r²SCAN+U predicts that SrFe(PO₄)F₂ (#14) has a net spin moment of 0.00 μB per atom.
DFT-r2SCAN predicts that KEu(SeO₄)₂ (#2) has a net spin moment of 0.50 μB per atom.
r²SCAN+U gives the cesium strontium plutonium oxide Cs₂SrPuO₄ (#10) a net spin moment of 0.00 μB per atom.
r²SCAN+U predicts that the iron chromium oxide Fe₂CrO₅ (#63) has a net spin moment of 0.00 μB per atom.
r²SCAN+U gives the lanthanum cerium aluminum oxide LaCeAl₂O₆ (#155) a net spin moment of 0.10 μB per atom.
r²SCAN+U gives Na₂CaMnAl₂(PO₄)₂(OH)₂F₄ (#2) a net spin moment of 0.00 μB per atom.
r²SCAN+U gives the neptunium chloride NpCl₃ (#176) a net spin moment of 1.00 μB per atom.
r²SCAN+rVV10 gives the sodium strontium europium antimonide Na₃SrEu₂Sb₃ (#38) a net spin moment of 1.56 μB per atom.